Computed values

| Crystal | Space group | Method | Distance to the convex hull [meV per atom] | D_calc [g/cc] |
|---|---|---|---|---|
| Co3Mn3Ti2O16 | Cm | r2SCAN+U | 117 | 4.71 |